DFT results

rhombohedral B2 N1 P1 (11-20) [R3m], 7.2-Å-thick slab
functional: rVV10
VBM depth below vacuum: 5.1 eV

In2AlNAs2 [Imm2], (100) surface, 7.7 Å film
functional: PBEsol
VBM depth below vacuum: 4.8 eV

As1 Br1 Mo1, Cl substitutional on Br in a sheet, on 1 of 12 sublattice sites
functional: LDA
remark: doubtful
VBM depth below vacuum: 6.1 eV

orthorhombic PdS2, isolated sheet, 2-layer slab
functional: rVV10
VBM depth below vacuum: 5.3 eV

monoclinic As2 Te3 [C2/m], isolated sheet, 2-layer slab
functional: PBEsol+D3
VBM depth below vacuum: 4.7 eV

tetragonal Al5 As1 P4 (100) [I-4], 8.8-Å-thick slab
functional: PBE
VBM depth below vacuum: 5.2 eV

orthorhombic Ge1 Si1 (100) [Iba2], H-terminated 10.2 Å slab
functional: PBEsol
VBM depth below vacuum: 4.1 eV

rhombohedral Br3 Cr1 [R-3], isolated sheet, 2-layer slab
functional: LDA
VBM depth below vacuum: 6.4 eV

monoclinic Al1 In2 N4 Sc1 (010) [Cm], 3.4-Å-thick slab
functional: r2SCAN
VBM depth below vacuum: 4.9 eV

InBP2 [R3m], (11-20) surface, 7.3 Å film
functional: PBE
VBM depth below vacuum: 5.0 eV

rhombohedral O1 Tl2 [R-3m], isolated sheet, 4-layer slab
functional: LDA
VBM depth below vacuum: 5.0 eV

polar orthorhombic ZrO2 (100), 7.9-Å-thick slab
functional: r2SCAN
VBM depth below vacuum: 7.6 eV